AgInO(SeO4) in C2/c / r2SCAN / heat of formation: -0.94 eV/atom
LaCoSn2 in Cmcm / r2SCAN / heat of formation: -0.46 eV/atom
PbFe3(CO3)4 in C2 / r²SCAN+U / heat of formation: -1.58 eV/atom
BaLaPt2As2 in P-3m1 / r2SCAN / heat of formation: -1.32 eV/atom
orthorhombic Sb2Se3 in Pnma / r²SCAN+rVV10 / heat of formation: -0.22 eV/atom; vs measured: formation enthalpy = -127.6 kJ/mol (orthorhombic, 298 K)
Cr4GaAl in Cmmm / r2SCAN / heat of formation: -0.11 eV/atom
Y2Pt9Al in Cmmm / r2SCAN / heat of formation: -0.91 eV/atom
HfZr3Ga2 in Fmm2 / r2SCAN / heat of formation: -0.51 eV/atom
Pd4Al3 in R-3 / r2SCAN / heat of formation: -0.83 eV/atom
Ba2CuGa7 in P-4m2 / r2SCAN / heat of formation: -0.44 eV/atom
(HBr)2(Se2Br2) in P1 / r²SCAN+rVV10 / heat of formation: -0.15 eV/atom
Cu2Au5 in C2/c / r2SCAN / heat of formation: -0.01 eV/atom
Cs4RbK3I8 in R-3m / r²SCAN+rVV10 / heat of formation: -1.72 eV/atom
Mn2Ru3Ga in Cmmm / r2SCAN / heat of formation: -0.23 eV/atom
Fe2NiAu in P4mm / r2SCAN / heat of formation: 0.02 eV/atom
Sc3NiAu2 in P4/mmm / r2SCAN / heat of formation: -0.71 eV/atom
Na4Ga3Ge3O12Cl in P-43n / r2SCAN / heat of formation: -2.01 eV/atom
Sr3Pd2Ag2Ge4 in Immm / r2SCAN / heat of formation: -0.60 eV/atom
Na2AlVF7 in Imma / r²SCAN+U / heat of formation: -3.35 eV/atom
Y4Rh7Ga6 in Im-3m / r2SCAN / heat of formation: -0.89 eV/atom
Ta6WRu5 in Immm / r2SCAN / heat of formation: -0.35 eV/atom
NbVRh2 in P4/mmm / r2SCAN / heat of formation: -0.44 eV/atom
CsYIn2Br6 in R3 / r²SCAN+rVV10 / heat of formation: -1.53 eV/atom
La3Rh in Cmcm / r2SCAN / heat of formation: -0.44 eV/atom
RuRh5Al6 in Immm / r2SCAN / heat of formation: -1.13 eV/atom
Ag3Zn2Al in Cmmm / r2SCAN / heat of formation: -0.03 eV/atom
BaNi2Rh in R-3m / r2SCAN / heat of formation: -0.07 eV/atom
Ac2MnIrO8 in P-1 / r²SCAN+U / heat of formation: -2.34 eV/atom
K3LaPr2Te6 in C2/m / r²SCAN+rVV10 / heat of formation: -1.70 eV/atom
CrSbO4 in I41md / r²SCAN+U / heat of formation: -2.00 eV/atom
Ti2FeSb in P21/m / r2SCAN / heat of formation: -0.30 eV/atom
TaNb9 in P4/mmm / r2SCAN / heat of formation: 0.00 eV/atom